DFT results

Task: estimate the harmonic transition-state theory on r2SCAN+rVV10//rev-vdW-DF2 result for the reaction MoCp2* → Mo(Cp)* + (Cp)* on Si-terminated tetragonal MoSi2(112) (remark: the same calculation in rev-vdW-DF2 missed its lab check on barriers; the surface itself rearranges; the saddle is mainly another motion than the bond's breaking).
Answer: log10 of the backward rate constant in site⁻¹ s⁻¹ at 300 °C and unit coverages -6.2

Q: What does harmonic transition-state theory on optB88-vdW//rev-vdW-DF2 give for the surface reaction AlBr₂_ads → AlBr_ads + Br_ads on single-crystal Mo(321) (remark: the same calculation in rev-vdW-DF2 missed its lab check on barriers; no saddle, as the path falls straight to the products; a reactant or product has no intact minimum)?
A: The log10 of the backward rate constant in site⁻¹ s⁻¹ at 300 °C and unit coverages is 5.3.

Task: estimate the harmonic transition-state theory on RPBE//rev-vdW-DF2 result for the reaction Ru(C2H5)Cp(CO)2* → Ru(cyclo[CCHCHCHCH])(C2H5)(CO)2* + H* on Ru(0001) (remark: a ligand is bound by another atom than usual).
Answer: log10 of the backward rate constant in site⁻¹ s⁻¹ at 300 °C and unit coverages -1.5

Q: What does harmonic transition-state theory on RPBE//rev-vdW-DF2 give for Cl transfer from TiCpCl3* to AlI₃* giving TiCpCl2* and AlClI₃* on Al-terminated γ-TiAl(110) (remark: a bond is so stretched that an adsorbate may be little more than its pieces; may include the slab's own magnetism; the surface itself rearranges; the program warned about an electronic state; close to its periodic image, so may depend on the cell's size; only an estimate, as no saddle converged; a reactant or product has no intact minimum; further bonds break past the saddle)?
A: The log10 of the backward rate constant in site⁻¹ s⁻¹ at 300 °C and unit coverages is 5.8.